Calculated properties

Q: What does AMSET, without screening, in r²SCAN with spin-orbit coupling give for RuInGa2 (P21/c) (temperature: 300, carriers: holes, doping: 19)?
A: The p-type carrier mobility at 300 K computed with AMSET is 224 cm²/Vs, the S (AMSET, p = 10¹⁹ cm⁻³, T = 300 K) is 270 μV/K and the (S²σ)_max for hole doping (AMSET, T = 300 K) is 23.7 μW/(cm K²).